First-principles data

1. Mg5SiSb (P4/mmm): r²SCAN, from the optical spectrum plasma energy of the free electrons 5.95 eV
2. Sr2LaO3 (I4/mmm), wavelength: 633, thickness: 10: PBEsol, from the optical spectrum plasma energy of the free electrons 4.10 eV
3. LiMgIrSn (F-43m, no. 216): r²SCAN+rVV10, from the optical spectrum plasma energy of the free electrons 6.71 eV
4. CrB-type ScSi: r²SCAN, from the optical spectrum plasma energy of the free electrons 4.01 eV
5. V2H (P4_2/mnm, no. 136): r²SCAN, from the optical spectrum plasma energy of the free electrons 5.32 eV
6. Ti4SbN4 (I4/mmm, no. 139): r²SCAN, from the optical spectrum plasma energy of the free electrons 5.06 eV
7. Co2Ti10N5I3 (P-4m2, no. 115), wavelength: 555, thickness: 200: PBEsol, from the optical spectrum plasma energy of the free electrons 2.49 eV
8. Ti4ON4 (I4/m, no. 87), wavelength: 555, thickness: 200: PBEsol, from the optical spectrum plasma energy of the free electrons 4.58 eV
9. PbYMn2Te8 (P4mm), wavelength: 633, thickness: 10: r²SCAN+rVV10, from the optical spectrum plasma energy of the free electrons 4.62 eV
10. PtAu2Al6 (Immm, no. 71), wavelength: 633, thickness: 10: PBEsol, from the optical spectrum plasma energy of the free electrons 7.50 eV
11. KSr3Ta4O12 (Im-3, no. 204): r²SCAN, from the optical spectrum plasma energy of the free electrons 4.49 eV
12. Na2Ba2O (P6_3/mmc, no. 194): r²SCAN, from the optical spectrum plasma energy of the free electrons 2.05 eV
13. Si3C4 (Pbam, no. 55): r²SCAN+rVV10, from the optical spectrum plasma energy of the free electrons 2.07 eV
14. LiMg4Pd4GeSb3 (Pmm2, no. 25): r²SCAN+rVV10, from the optical spectrum plasma energy of the free electrons 4.59 eV
15. Cs2Au3 (Immm, no. 71): r²SCAN, from the optical spectrum plasma energy of the free electrons 3.75 eV
16. MgTi2WN4 (P6_3/mmc, no. 194), wavelength: 633, thickness: 10: PBEsol, from the optical spectrum plasma energy of the free electrons 3.64 eV